formula  symmetry  system  method  result  experiment
ordered ZrMoAl₀.₇₅Ga₀.₂₅  #38  -2.4% equibiaxial strain in (001)  HSE06  theoretical band gap 0.00 eV  -
CaF2-type cobalt disilicide  -  +2% equibiaxial strain in (001)  PBEsol  density of states within about 0.2 eV of the Fermi level 0.353 states/eV per atom; mean Fermi velocity 7.249 10⁵ m/s; Drude plasma energy (mean over directions) 6.332 eV; Drude plasma energy (in the basal plane) 6.437 eV; Drude plasma energy (along c) 6.116 eV; resistivity times mean free path, ρλ (mean over directions) 9.367 10⁻¹⁶ Ω m²  unstrained CoSi2 (Fm-3m): plasma energy 5.8 eV (optical)